Calculated properties

PBEsol run on BaCu2Si (Pmmn), (100)-oriented surface, 4.2 Å thin film finished: WF = 3.13 eV
LDA run on alpha-nickel monosulfide, (10-10)-oriented surface, 5.9 Å thin film finished: WF = 5.44 eV
HSE06 run on Hf2AlSi2 (Immm), (100) surface, 5.7 Å film finished: WF = 4.37 eV
PBEsol run on VNbO4 (I4_1/a), (001)-oriented surface, 5.1 Å thin film finished: WF = 4.48 eV
PBEsol run on SrMg4Ga2 (Cmmm), (100)-oriented surface, 4.5 Å thin film finished: WF = 3.20 eV
r2SCAN+SOC run on NbPd7 (I4/mmm), (100) surface, 5.9 Å film finished: WF = 4.72 eV
r2SCAN run on IrCo2Ni2Al5 (P4mm), (110)-oriented surface, 6.1 Å thin film finished: WF = 4.90 eV
r2SCAN+SOC run on TiPtSi2 (Pmn2_1), (100)-oriented surface, 8.0 Å thin film finished: WF = 4.42 eV
GAM run on AgCu5Zn4 (P4/mmm), (110)-oriented surface, 6.2 Å thin film (remark: doubtful: the cells may differ in a second way, such as a distortion that only some of them made, so their differences needn't come from the stated change) finished: WF = 4.39 eV
PBEsol run on TaNb2O6 (P4_2/mnm), (001)-oriented surface, 4.4 Å thin film finished: WF = 3.06 eV
PBEsol run on LaAg3Zn2 (P6_3/mmc), (10-10)-oriented surface, 3.9 Å thin film finished: WF = 3.88 eV
r2SCAN+rVV10 run on MoNi5 (P-62m), (10-10)-oriented surface, 15.1 Å thin film finished: WF = 4.87 eV